Formula & Symmetry & Case & Functional & Remark & log10 of the vacancy concentration per host atom required to trap 50% of the B at 100 °C & log10 of the vacancy concentration per host atom required to trap 50% of the B at 400 °C & log10 of the vacancy concentration per host atom required to trap 50% of the B at 800 °C \\
\hline
RuO$_2$ & P4$_2$/mnm, No. 136 & B at a vacancy trap on the Ru sublattice & r²SCAN & not checked against measurements; run without spin, though r2SCAN would give the crystal moments & -39.3 & -22.1 & -14.1 \\